Computed values

- ZnSnO3 with an amorphous structure, reaction Sn-O + NH3 → Sn-NH2 + H-O of one molecule with one Sn-O bond, at one representative 2.03 Å Sn–O bond, attacked Sn coordinated by 6 O, leaving O by 1 Zn and 2 Sn at 106° and 128° to that bond: r2SCAN+rVV10 (remark: a learned potential made the glass; other bonds change too; the energy may include a settling of the glass) zero-point correction to the energy of the molecule beside the bond before it reacts (relative to the free gas and the empty glass) 0.19 eV, zero-point correction to the reaction energy (from the free gas and the empty glass) 0.16 eV